Calculated properties

Compound  Case  Method  Remark  C_Q(¹⁷O) [MHz]
melt-quenched amorphous InGaZnO4 (quench rate 3 K/ps)  O atom (bonded to 1 In and 2 Ga; 2.71 Å from the defect) at interstitial H (charge -1; as a hydroxyl; nearest metals Ga at 2.2 Å, In at 2.5 Å, Zn at 2.6 Å, Ga at 2.7 Å and Ga at 2.8 Å)  HSE06 on r²SCAN geometries  such values missed their lab check; a learned potential made the glass; it may ionize in a larger cell; metals trap two of the electrons, and in HSE06 such forms are almost never as stable as charge +1; includes a lasting rearrangement of the glass  6.45